Computed values

## Al2C2Sc2Sn (R3m, rhombohedral)
SevenNet-0 (machine-learned potential) results
lowest optical-branch frequency at the BZ center (negative for an imaginary mode): 41.87 cm^-1

## AsCoIrP (Pmm2, orthorhombic)
PBEsol results
density of electronic states g(E) within roughly 0.2 eV on either side of the Fermi level: 0.593 states/eV per atom

## Ba2CrO6Re (Fm-3m, cubic)
LDA (VWN) results
remark: doubtful
total magnetic moment per atom: 0.10 μ_B/atom

## CdGeSi2O7 (C2)
PBEsol results
computed band gap Eg: 3.10 eV

## ordered Ge0.5Si0.5O2 (P2_1/c, monoclinic), [001] axis strained by +2%, remaining dimensions unchanged
GLLB-SC results
me*: 0.37 m₀

## Zr3CN (R-3), -3% biaxial strain in the (0001) plane
PBEsol results
strain along the (0001) plane normal: 2.211 %

## Ga2InSb3 (P3m1, trigonal)
PBEsol results
unit-cell parameter a: 4.408 Å
cell length c: 21.82 Å
crystal density: 5.604 g/cc
average nearest-neighbor distance: 2.691 Å

## antifluorite K2Se (Fm-3m, cubic), (001)-plane biaxial strain: +1.5%
PBEsol results
me*: 0.32 m₀

## AlNi4Re24 (I-43m, cubic)
PBE results
highest spin moment of any atom: 0.000 Bohr magnetons

## GaRu2 (Cmmm, orthorhombic)
MACE-MPA-0 (machine-learned potential) results
E_f: 0.17 eV per atom

## GeIn2O7Si (Cm, monoclinic)
r2SCAN+D3(BJ)-ATM results
me*: 0.32 m₀

## AuPTe2O8 (P2)
LDA results
remark: doubtful
hole eff. mass (directional harmonic avg.): 1.403 m₀

## Hf2Ti3N5 (Immm), -1.6% biaxial strain in the (001) plane
r2SCAN results
atomic volume: 10.2 Å³ per atom

## PtCo2NiSi8 (C2/m)
MACE-MPA-0 (machine-learned potential) results
lowest optical-branch frequency at the BZ center (negative for an imaginary mode): 62.78 cm^-1

## GeSi2 (P-3m1), -3.6% biaxial strain in the (0001) plane, other dimensions held
PBE results
remark: doubtful: so small a gap may close between the k-points
computed band gap Eg: 0.05 eV

## L12 Ag3Au
WC results
density of electronic states g(E) within roughly 0.2 eV on either side of the Fermi level: 0.301 states/eV per atom
⟨vF⟩: 11.11 10⁵ m/s